1. Zr<sub>2</sub>RuPdSb<sub>2</sub> (No. 122), n-type carriers: HSE06 + SOC thermopower S with 1e+18 carriers/cm³ at room temperature -511 μV K⁻¹, thermopower S with 1e+19 carriers/cm³ at room temperature -315 μV K⁻¹, thermopower S with 1e+20 carriers/cm³ at room temperature -138 μV K⁻¹, thermopower S with 1e+21 carriers/cm³ at room temperature -39 μV K⁻¹